Computed values

Within PBEsol+D3, S4Sb4Se4Si (Imm2) is found to have an energy of mixing from Sb4SiSe8 and Sb4SiS8 in the F-43m structure of 4.200 meV/atom.